DFT results

* rock-salt CaO: DFT-LDA frequency of the highest optical mode at Γ in the computed cell 394.4 1/cm
* monoclinic Ag2B2TeS2Se [C2, No. 5]: HSE frequency of the highest optical mode at Γ in the computed cell 684.5 1/cm
* tetragonal TlAgCs2Cl5F [I4mm, No. 107]: GGA-PBEsol frequency of the highest optical mode at Γ in the computed cell 313.5 1/cm
* orthorhombic Si6C3SnGe2 [Fmm2, No. 42]: GGA-PBEsol (remark: doubtful: differences from other cells or methods may come from unequal k-meshes, smearings or other settings) frequency of the highest optical mode at Γ in the computed cell 696.7 1/cm
* AlPt [Pmma], on the lattice of CoPt: EAM (force field) frequency of the highest optical mode at Γ in the computed cell 380.9 1/cm
* triclinic Ag3CuSi2Se6 [P1, No. 1]: HSE frequency of the highest optical mode at Γ in the computed cell 462.2 1/cm, mixing energy relative to Cu2SiSe3 and Ag2SiSe3 in the Cmc21 structure 5.805 meV/atom
* rhombohedral KCl3 (potassium chloride) [R-3m, No. 166]: r²SCAN frequency of the highest optical mode at Γ in the computed cell 273.0 1/cm
* monoclinic ZnHf2In3 intermetallic [P2/m, No. 10]: SevenNet-0 (machine-learned potential) (remark: doubtful: it relaxed to a cell whose proportions differ from the given one's by over 8%) frequency of the highest optical mode at Γ in the computed cell 165.9 1/cm
* tetragonal NiAu4 intermetallic [I4/m, No. 87]: r²SCAN frequency of the highest optical mode at Γ in the computed cell 163.2 1/cm
* monoclinic ZnHg2MgCd2S6 [Cm, No. 8]: HSE frequency of the highest optical mode at Γ in the computed cell 352.8 1/cm, mixing energy relative to Cd2Hg3ZnS6 and Cd2Mg3ZnS6 in the Cm structure 0.387 meV/atom
* triclinic InFeF6 (indium iron fluoride) [P-1, No. 2], -1.5% [11-20] uniaxial strain, lateral dimensions fixed: SevenNet-l3i5 (machine-learned potential) frequency of the highest optical mode at Γ in the computed cell 607.7 1/cm, energy relative to the unstrained structure 0.444 meV/atom, uniaxial normal stress (compression negative) -0.634 GPa
* monoclinic CoCu5 intermetallic [C2/m, No. 12]: SevenNet-l3i5 (machine-learned potential) frequency of the highest optical mode at Γ in the computed cell 279.8 1/cm